{"formula": "Ni5O8", "sg": "R-3m, No. 166", "xc": "r2SCAN+U with the gap of HSE06, with independent particles", "imaginary part of the film's refractive index at 365 nm": 1.38, "n_film(365 nm)": 3.70}
{"formula": "Ta4Co4AlGe3", "sg": "P-43m", "xc": "DFT-r2SCAN", "shear modulus [GPa]": 90, "E-modulus [GPa]": 235}
{"formula": "sodium iodide (NaI)", "sg": "P63/mmc, No. 194", "xc": "DFT-r2SCAN", "K0 [GPa]": 17, "measured": "NaI (rocksalt, Fm-3m): bulk modulus = 15.1 GPa (293 K)"}
{"formula": "GeSbTe3", "sg": "R3m, No. 160", "xc": "r2SCAN+D4", "D_calc [g cm⁻³]": 6.32, "formation energy with respect to competing phases [meV/atom]": 51, "density of states at the Fermi energy [per eV per atom]": 0.51}
{"formula": "Hf5O2N5", "sg": "C2/m, No. 12", "xc": "DFT-r2SCAN", "K0 [GPa]": 255}
{"formula": "GaAlN2", "sg": "R3m", "case": "temperature: 300", "xc": "Boltzmann equation in r2SCAN", "r²SCAN-calculated mean κph at room temperature [W/mK]": 152.8, "κ_lat along the lowest-conductivity axis (T = 300 K, BTE, r²SCAN) [W/mK]": 115.45, "κL,max/κL,min at room temperature (r2SCAN, BTE)": 1.49, "mean phonon Γ/ω at room temperature (r2SCAN BTE) [%]": 0.30, "r2SCAN BTE coherent share of κ_lat at room temperature [%]": 0.00}
{"formula": "Ag2Te3", "sg": "Fdd2, No. 43", "xc": "r2SCAN+rVV10", "D_calc [g cm⁻³]": 7.53, "formation energy with respect to competing phases [meV/atom]": 109, "cohesive energy Ec [eV atom⁻¹]": 2.71, "density of states at the Fermi energy [per eV per atom]": 0.37}
{"formula": "barium aluminum tantalate (Ba2AlTaO6)", "sg": "Fm-3m, No. 225", "xc": "DFT-r2SCAN", "volume [Å³/atom]": 12.7}
{"formula": "HoScMg (1 0 1) surface", "sg": "Pnma, No. 62", "xc": "DFT-PBEsol", "surface energy σ [J/m^2]": 1.09}
{"formula": "Ba2PbSbO6", "sg": "R-3, No. 148", "xc": "r2SCAN+rVV10", "volume [Å³/atom]": 15.3}
{"formula": "cuprous selenide (Cu2Se)", "sg": "P43212, No. 96", "xc": "DFT-HSE06", "calculated VBM–CBM gap [eV]": 1.31, "measured": "Cu2Se (phase not stated): band gap = 1.4 eV"}
{"formula": "TaCrB2", "sg": "Amm2, No. 38", "case": "spin-orbit: if heavy", "xc": "the bands' velocities (r2SCAN, with PBEsol's spin-orbit correction)", "plasma frequency ωp (r²SCAN, with any spin-orbit correction) [eV]": 4.82}
{"formula": "Sc2SbI2", "sg": "P-3m1, No. 164", "xc": "DFT-r2SCAN", "K0 [GPa]": 20}
{"formula": "Li3W2O7", "sg": "Cmc21, No. 36", "case": "wavelength: 633, thickness: 10", "xc": "r2SCAN+rVV10, from the optical spectrum", "conduction-electron plasma energy [eV]": 2.61}
{"formula": "CuIn2AsTe2", "sg": "I-4m2, No. 119", "xc": "r2SCAN+rVV10", "calculated VBM–CBM gap [eV]": 0.13}
{"formula": "Mg3Zr12N16", "sg": "R-3m, No. 166", "xc": "r2SCAN, from the optical spectrum", "conduction-electron plasma energy [eV]": 5.21}
{"formula": "BaSnGeSbAs", "sg": "Pm, No. 6", "xc": "DFT-r2SCAN", "remark": "without scattering by electrons", "aa component of the lattice thermal conductivity tensor at room temperature (BTE with r2SCAN force constants) [W/mK]": 0.66, "b-axis lattice thermal conductivity at room temperature from the Boltzmann transport equation with r2SCAN [W/mK]": 0.67, "κph ∥ c (300 K, BTE, r2SCAN) [W/mK]": 0.61, "isotope-pure κph at room temperature, averaged over directions (BTE, r2SCAN) [W/mK]": 0.65, "max. principal κL (300 K, BTE, r2SCAN) [W/mK]": 0.67}
{"formula": "K3Ba4AgHf4Ta4O24", "sg": "P-43m, No. 215", "xc": "DFT-HSE06", "calculated VBM–CBM gap [eV]": 4.35}
{"formula": "BeGa2GeP4", "sg": "I-42m", "case": "temperature: 300, mass of: Be, mass: 65.4", "xc": "Boltzmann equation in r2SCAN+rVV10, with Be's mass set to 65.4", "average lattice thermal conductivity at room temperature (BTE, r2SCAN) with the atomic mass of one element changed [W/mK]": 64.23, "lattice thermal conductivity along the most conductive direction at room temperature (BTE, r2SCAN, atomic mass of one element changed) [W/mK]": 64.51, "lattice thermal conductivity along the least conductive direction at room temperature (BTE, r2SCAN, one element's atomic mass modified) [W/mK]": 63.66, "κ_lat anisotropy ratio (max/min) at room temperature from the r2SCAN phonon BTE with mass substitution on a single element": 1.01, "isotopically pure average lattice thermal conductivity at room temperature (r2SCAN, BTE, one element's mass changed) [W/mK]": 68.40, "average frequency-normalised phonon broadening at room temperature from Boltzmann transport in r2SCAN with a modified mass for one element [%]": 0.53}
{"formula": "ZrI2", "sg": "P63/mmc", "xc": "DFT-r2SCAN", "magnetic moment [μ_B/atom]": 0.00}
{"formula": "Sc2Fe3Al", "sg": "R-3m, No. 166", "xc": "revTPSS", "formation enthalpy [eV atom⁻¹]": -0.29}
{"formula": "Co3RuBe16Al3Si", "sg": "R3m", "xc": "Meep, on r2SCAN with the gap of HSE06", "polarization extinction ratio (PER) of the wire grid at 365 nm [dB]": 60.5, "optical transmission through the wire-grid polarizer (WGP) at 365 nm [%]": 58}
{"formula": "Sr9O7", "sg": "R-3m, No. 166", "xc": "r2SCAN+rVV10", "formation enthalpy [eV atom⁻¹]": -2.60}
{"formula": "Mn3NF3", "sg": "Pm-3m", "xc": "r2SCAN+U", "K0 [GPa]": 118}